At the DFT-LDA level, the (100) surface of ZnAl [P4/nmm] (12.7 Å film) shows a computed band gap Eg of 0.00 eV.
According to HISS, the (11-20) surface of IrNi2Sb6 [P-31m] (13.3 Å film) (remark: doubtful: it includes the strain energy of another functional's geometry) has an E_surf of 1.19 J/m².
At the DFT (PBEsol) level, the neutral point defect Sb_Sc (next to 6 Sb) in SSb2Sc3 [P-3m1] (24-atom cell, from the pure elements) shows a ΔEf of 3.14 eV.
According to hybrid DFT (HSE06), the point defect Fe_Co in CoPt3 [I4/mmm] (1 in 8) (remark: doubtful) has a ΔE_sub of -0.36 eV.
At the DFT (PBEsol) level, CoCuIrRh(11-20) surface [P3m1] (7.9 Å film) shows a net magnetization of 0.63 μ_B/atom.
At the MACE-MPA-0 (machine-learned potential) level, AlHfNiPd [P-3m1] shows a ΔEf of -0.72 eV per atom.
At the DFT (PBEsol) level, AgCrTi2(110) surface [P4/mmm] (8.5 Å film) shows an E_surf of 2.07 J/m².
According to DFT (r2SCAN), HfN(10-10) surface [P63/mmc] (10.8 Å film) has a mean NN distance of 2.216 angstrom, a slab thickness d between the centres of the outermost atoms of 9.513 angstrom and a shortest nearest-neighbor distance of 2.170 angstrom.
At the vdW-DF3-opt2 level, the point defect Al_Ga in Ga6NTi10 [P-31m] (16.7% Al) shows an electronic density of states near the Fermi level (within about 0.4 eV) of 0.953 states/eV per atom.
At the SOGGA level, C2PSeTi4(11-20) surface [P-6m2] (6.4 Å film) (remark: doubtful: it includes the strain energy of another functional's geometry) shows an E_surf of 2.46 J/m².
According to AM05, Au3PdZr2 [P4mm] has an electronic density of states near the Fermi level (within about 0.4 eV) of 0.432 states/eV per atom.
According to DFT (PBEsol), a (110)-oriented slab of CsS3Sn (about 7 Å thick) has a cell parameter a of 7.632 angstrom, a b-axis lattice constant of 11.44 angstrom, a mean NN distance of 2.537 angstrom and a vertical height h between the lowest and highest atoms of 6.071 angstrom.
At the DFT (r2SCAN) level, the point defect Sb_S in CsIrS2 [P63/mmc] (1 in 16) (remark: doubtful: the moment doesn't fit the electron count, so bands are partly filled on this k-mesh) shows a total spin moment per cell of 0.778 μ_B and a largest local spin magnetic moment μ_spin of 0.109 μ_B.
At the DFT (r2SCAN) level, CoNb(10-10) surface [P63/mmc] (12.9 Å film) shows an electronic density of states near the Fermi level (within about 0.2 eV) of 1.238 states/eV per atom.
According to r²SCAN+SOC, CuLa4Zn(110) surface [P4/mmm] (5.2 Å film) has an electronic density of states near the Fermi level (within about 0.2 eV) of 1.296 states/eV per atom.
At the DFT (PBEsol) level, AuCuGe2La(100) surface [I-4m2] (8.5 Å film) shows a work function Φ of 3.98 eV.
At the DFT (r2SCAN) level, a two-dimensional crystal of NbTe4W shows a cell parameter a of 3.621 angstrom, a mean NN distance of 2.744 angstrom, a vertical height h between the lowest and highest atoms of 3.784 angstrom, an average bond length from W to its 6 closest atoms of 2.747 angstrom and an average bond length from Nb to its 6 closest atoms of 2.799 angstrom.
At the DFT (r2SCAN) level, the neutral point defect v_Sc in As5Sc4Ti [I4/m] (40-atom cell, from the pure elements) shows a ΔEf of 4.37 eV.
According to r²SCAN+SOC, La2PtCuGe4 [C2] has an electronic density of states near the Fermi level (within about 0.4 eV) of 0.329 states/eV per atom.
At the DFT-LDA level, chalcopyrite As2BeGe (remark: doubtful: it includes the strain energy of another functional's geometry) shows a ΔEf of -0.16 eV per atom.
According to DFT (r2SCAN), Cd3Mg2STe4(100) surface [Imm2] (6.7 Å film) has an E_surf of 0.34 J/m².
According to DFT (r2SCAN), the point defect Te_I in H4I2O2Sr [C2/m] (1 in 6) has a total spin moment per cell of 1 μ_B and a largest local spin magnetic moment μ_spin of 0.495 μ_B.
At the DFT (r2SCAN) level, CoPtZn2(110) surface [Fm-3m] (6.2 Å film) (remark: doubtful) shows a spin polarisation near the Fermi level of -26.88 %.
At the BLYP level, a neutral Sc vacancy in a sheet of ScInS3 (20-atom cell) (remark: doubtful: the cell, or its vacuum, may be too small for this result) shows an ionization potential of 5.97 eV.
According to r²SCAN+D4, InAl3P4 [Cm] has an average volume per atom of 21.5 Å3/atom.
According to hybrid DFT (HSE06), CoO(11-20) surface [P63mc] (8.6 Å film) (remark: not the ground state) has a net magnetization of 1.17 μ_B/atom.
According to DFT (r2SCAN), CrNi5(110) surface [P4/mmm] (5.2 Å film) (remark: doubtful) has an electronic density of states near the Fermi level (within about 0.2 eV) of 1.323 states/eV per atom, a spin polarisation near the Fermi level of -51.62 % and a largest local spin magnetic moment μ_spin of 3.219 μ_B.
At the DFT (r2SCAN) level, the neutral point defect Cu_Pd in CuIn4Pd2 [R-3m] (28-atom cell, from the pure elements) shows a ΔEf of 1.05 eV.
According to MACE-MPA-0 (machine-learned potential), AlMoTi2 [P4/mmm] has a C44 of 72.27 GPa, a Hill-averaged Poisson ratio of 0.284, a polycrystalline P-wave velocity of 6.434 km s⁻¹, a shear sound speed (polycrystalline) of 3.535 km s⁻¹ and an elastic Debye temperature θD of 462.5 K.
At the optB86b-vdW level, the neutral point defect v_Ga (6-fold site) in AlGa3Mg2O8 [C2/m] (28-atom cell) shows a total spin moment per cell of 3.001 μ_B and a largest local spin magnetic moment μ_spin of 0.481 μ_B.
At the DFT (r2SCAN) level, Ga2STe2 [Imm2] shows an average volume per atom of 29.2 Å3/atom.
At the PBEsol+DMFT level, MoNb2S8V [P-6m2] shows a maximum long-time d-shell magnetic moment in the paramagnetic phase of 0.565 μ_B and a maximum equal-time d-shell moment of 1.837 μ_B.